{"formula": "diamond cubic silicon", "sg": "Fd-3m", "case": "interstitial O adjacent to substitutional Au, charge 0, spin 1/2, about Cs symmetry", "xc": "HSE06", "net spin on all the Au atoms [electrons]": 0.17, "net spin on all the O atoms [electrons]": 0.00, "net spin on all the Si atoms [electrons]": 0.83}
{"formula": "α-quartz SiO2", "sg": "P3221", "case": "Au on Si's site, charge -2, spin 1/2, about C1 symmetry", "xc": "r2SCAN on HSE06 geometries", "net spin on all the Au atoms [electrons]": 0.57, "net spin on all the O atoms [electrons]": 0.42, "net spin on all the Si atoms [electrons]": 0.02}
{"formula": "wurtzite zinc oxide", "case": "Au replacing Zn, charge +2, spin 1/2, about Cs symmetry", "xc": "r2SCAN on HSE06 geometries", "net spin on all the Au atoms [electrons]": 0.18, "net spin on all the O atoms [electrons]": 0.74, "net spin on all the Zn atoms [electrons]": 0.09}